Simulation summary

Task: estimate the DD-PBE0 on HSE06 geometries result for a v_Ga-B_Ga pair in gallium arsenide (GaAs) (charge 0, spin 3/2, about Cs symmetry, nucleus: As with 3 Ga at 2.46 Å, 3.89 Å from the atom with the most spin, mean of 2 alike) (remark: the ground state is unsure; the isotropic part lacks core polarization).
Answer: isotropic ⁷⁵As hyperfine coupling a 127 MHz and axial ⁷⁵As hyperfine coupling b (A∥ = a + 2b) 31.2 MHz

Task: estimate the DD-PBE0 on HSE06 geometries result for a Ga_Si-As_Si pair in alpha-quartz silica (charge -1, spin 1/2, about C1 symmetry, nucleus: As with 4 O at 1.69 to 1.88 Å, part of the defect and with the most spin) (remark: this charge is never the stable one; the isotropic part lacks core polarization).
Answer: isotropic ⁷⁵As hyperfine coupling a 4134 MHz and axial ⁷⁵As hyperfine coupling b (A∥ = a + 2b) 101 MHz

Task: estimate the HSE06 result for a Si_Ge-As_Ge pair in tetragonal germania (charge 0, spin 1/2, about C2v symmetry, nucleus: As with 6 O at 1.94 to 1.95 Å, part of the defect and with the most spin) (remark: this charge is never the stable one; the isotropic part lacks core polarization; in a test radical the isotropic part was over 25% off the all-electron value).
Answer: isotropic ⁷⁵As hyperfine coupling a 8186 MHz and axial ⁷⁵As hyperfine coupling b (A∥ = a + 2b) -3.80 MHz

Q: What does PBEsol on HSE06 geometries give for a Fe_Ga-As_N pair in gallium nitride (GaN) (charge +1, spin 2, about C3v symmetry, nucleus: As with 1 Fe at 2.30 Å and 3 Ga at 2.32 Å, part of the defect, 2.3 Å from the atom with the most spin) (remark: may be spin-contaminated; the isotropic part lacks core polarization; in a test radical the isotropic part was over 25% off the all-electron value)?
A: The isotropic ⁷⁵As hyperfine coupling a is -0.40 MHz and the axial ⁷⁵As hyperfine coupling b (A∥ = a + 2b) is -17.3 MHz.